First-principles data

hexagonal Hf4InAsN2 (P-6m2) by DFT-r2SCAN -> states at the Fermi level 0.32 per eV per atom